Calculated properties

Compound  Space group  Functional  K0 [GPa]
Hf2AlB6  P6/mmm  DFT (PBEsol)  241
AgCu3Ni2Sn2  R-3m, no. 166  DFT (PBEsol)  144
CFe2Ge2ScY  Cm, no. 8  r2SCAN meta-GGA  131
Zr4Se2TeS5  Cm  rVV10  34